DFT results

[rev-vdW-DF2] Mo(CH2CHCHCH2)3 adsorbed on Mo(110) (remark: some starts fell apart, so it may be short-lived): change in zero-point vibrational energy (ZPVE) upon adsorption = -0.47 eV, net Bader charge of the adsorbate = -2.80 e, ΔΦ_ads at an area of 1.75 nm² per adsorbate = -1.01 eV, largest harmonic frequency of the adsorbed species = 3039 1/cm
[rev-vdW-DF2] NbCp(CO)4 adsorbed on Si-terminated NbSi2(10-12) (remark: some starts fell apart, so it may be short-lived): change in zero-point vibrational energy (ZPVE) upon adsorption = -0.03 eV, net Bader charge of the adsorbate = -1.50 e, ΔΦ_ads at an area of 2.05 nm² per adsorbate = -0.46 eV, largest harmonic frequency of the adsorbed species = 3157 1/cm
[rev-vdW-DF2] Si₃H₈ adspecies on the Si-terminated (011) surface of PtSi (cell axes b < a < c): change in zero-point vibrational energy (ZPVE) upon adsorption = 0.01 eV, net Bader charge of the adsorbate = -0.05 e, ΔΦ_ads at an area of 1.58 nm² per adsorbate = -0.03 eV, largest harmonic frequency of the adsorbed species = 2145 1/cm
[rev-vdW-DF2] CH₃CH₂CH₃ adspecies on the Si-terminated (011) surface of IrSi (cell axes b < a < c): change in zero-point vibrational energy (ZPVE) upon adsorption = -0.01 eV, net Bader charge of the adsorbate = -0.02 e, ΔΦ_ads at an area of 1.57 nm² per adsorbate = -0.13 eV, largest harmonic frequency of the adsorbed species = 2998 1/cm
[rev-vdW-DF2] SiBr₄/HfSi(210) adsorption system (Si-terminated surface, crystal axes chosen so that b < c < a): change in zero-point vibrational energy (ZPVE) upon adsorption = 0.01 eV, net Bader charge of the adsorbate = -0.22 e, ΔΦ_ads at an area of 1.07 nm² per adsorbate = -0.31 eV, largest harmonic frequency of the adsorbed species = 457 1/cm
[rev-vdW-DF2] SiBr₂Cl₂ on Si-terminated tetragonal MoSi₂(112): change in zero-point vibrational energy (ZPVE) upon adsorption = 0.02 eV, net Bader charge of the adsorbate = -0.03 e, ΔΦ_ads at an area of 1.24 nm² per adsorbate = -0.13 eV, largest harmonic frequency of the adsorbed species = 579 1/cm
[rev-vdW-DF2] Ru(CH3)Cp(CO)2 adsorbed on Ru(0001): change in zero-point vibrational energy (ZPVE) upon adsorption = -0.05 eV, net Bader charge of the adsorbate = -0.86 e, ΔΦ_ads at an area of 1.59 nm² per adsorbate = -0.79 eV, largest harmonic frequency of the adsorbed species = 3162 1/cm
[rev-vdW-DF2] SiI₄ adsorbate on NiSi₂(111), Si-terminated (remark: an adsorbate has partly split): change in zero-point vibrational energy (ZPVE) upon adsorption = -0.02 eV, net Bader charge of the adsorbate = -0.69 e, ΔΦ_ads at an area of 1.15 nm² per adsorbate = 0.31 eV, largest harmonic frequency of the adsorbed species = 311 1/cm
[rev-vdW-DF2] CH2CCH2 adsorbed on Si-terminated tetragonal WSi2(112): change in zero-point vibrational energy (ZPVE) upon adsorption = 0.07 eV, net Bader charge of the adsorbate = -1.87 e, ΔΦ_ads at an area of 1.24 nm² per adsorbate = -0.39 eV, largest harmonic frequency of the adsorbed species = 2969 1/cm
[rev-vdW-DF2] HI adsorbed on Al/Rh-terminated RhAl(110) (remark: some starts fell apart, so it may be short-lived): change in zero-point vibrational energy (ZPVE) upon adsorption = 0.03 eV, net Bader charge of the adsorbate = 0.12 e, ΔΦ_ads at an area of 1.01 nm² per adsorbate = -0.58 eV, largest harmonic frequency of the adsorbed species = 2013 1/cm
[rev-vdW-DF2] CH₃NHCHCH₂ adsorbate on Co(0001): change in zero-point vibrational energy (ZPVE) upon adsorption = 0 eV, net Bader charge of the adsorbate = -0.31 e, ΔΦ_ads at an area of 0.85 nm² per adsorbate = -1.39 eV, largest harmonic frequency of the adsorbed species = 3307 1/cm
[rev-vdW-DF2] Ir(C2H4)2Cp adsorbed on Ir(111): change in zero-point vibrational energy (ZPVE) upon adsorption = -0.02 eV, net Bader charge of the adsorbate = 0.41 e, ΔΦ_ads at an area of 1.61 nm² per adsorbate = -1.64 eV, largest harmonic frequency of the adsorbed species = 3159 1/cm
[rev-vdW-DF2] HCl adsorbate on CoSi₂(111), Si-terminated: change in zero-point vibrational energy (ZPVE) upon adsorption = 0.02 eV, net Bader charge of the adsorbate = -0.08 e, ΔΦ_ads at an area of 1.12 nm² per adsorbate = 0.40 eV, largest harmonic frequency of the adsorbed species = 2504 1/cm
[rev-vdW-DF2] Al(C2H5)2Br adsorbed on Al/Sc-terminated Al3Sc(111) (remark: some starts fell apart, so it may be short-lived): change in zero-point vibrational energy (ZPVE) upon adsorption = -0.03 eV, net Bader charge of the adsorbate = -0.47 e, ΔΦ_ads at an area of 1.16 nm² per adsorbate = -0.01 eV, largest harmonic frequency of the adsorbed species = 2987 1/cm
[rev-vdW-DF2] adsorbed AlCl₃ on Al/Ni-terminated NiAl(110): change in zero-point vibrational energy (ZPVE) upon adsorption = 0.01 eV, net Bader charge of the adsorbate = -0.29 e, ΔΦ_ads at an area of 0.94 nm² per adsorbate = 0.61 eV, largest harmonic frequency of the adsorbed species = 493 1/cm
[rev-vdW-DF2] BBr3 adsorbed on W(110) (remark: some starts fell apart, so it may be short-lived): change in zero-point vibrational energy (ZPVE) upon adsorption = 0.01 eV, net Bader charge of the adsorbate = -0.09 e, ΔΦ_ads at an area of 1.14 nm² per adsorbate = -0.73 eV, largest harmonic frequency of the adsorbed species = 798 1/cm